Simulation summary

## CF2O* → CFO* + F* on Ir(100)
harmonic transition-state theory on r²SCAN+rVV10//rev-vdW-DF2 results
remark: the same calculation in rev-vdW-DF2 missed its lab check on barriers
log10 kf(200 °C) in s⁻¹: 12.0
log10 kf(300 °C) in s⁻¹: 12.0
log10 kf(400 °C) in s⁻¹: 12.1
log₁₀(k_−1/s⁻¹), reverse step, per site with θ = 1 for each reacting adsorbate, T = 300 °C: 2.9
log₁₀ of the surface reaction probability per collision from the gas phase at 300 °C: 0.0

## RhO(CH2CHCHCH2)* → Rh(CH2CHCHCH2)* + O* on Rh(100)
harmonic transition-state theory on r²SCAN+rVV10//rev-vdW-DF2 results
remark: the same calculation in rev-vdW-DF2 missed its lab check on barriers
log10 kf(200 °C) in s⁻¹: 10.8
log10 kf(300 °C) in s⁻¹: 11.2
log10 kf(400 °C) in s⁻¹: 11.5
log₁₀(k_−1/s⁻¹), reverse step, per site with θ = 1 for each reacting adsorbate, T = 300 °C: 10.5

## CH3OH(a) → CH3(a) + OH(a) on Ru(0001) precovered with 2.9 × 10¹⁴ CH2CHCH2/cm², slab area 1.02 × 10⁻¹⁴ cm² per cell
harmonic transition-state theory on optB88-vdW//rev-vdW-DF2 results
remark: the same calculation in rev-vdW-DF2 missed its lab check on clean surfaces' barriers; the program warned about an electronic state; a lower path, on which other bonds change too, may exist
log10 kf(200 °C) in s⁻¹: -3.7
log10 kf(300 °C) in s⁻¹: -0.9
log10 kf(400 °C) in s⁻¹: 1.1
log₁₀(k_−1/s⁻¹), reverse step, per site with θ = 1 for each reacting adsorbate, T = 300 °C: -6.4
log10 of the reactive sticking probability at 300 °C, assuming no blocking by the layer: -10.6